Simulation summary

ion-pair dissociation of gaseous Ir(C$_{2}$H$_{4}$) into Ir⁻ and C$_{2}$H$_{4}$⁺ by electron impact | CCSD(T)//ωB97X-D3(BJ) (remark: not checked against measurements) | thermodynamic threshold (T = 0 K): 10.85 eV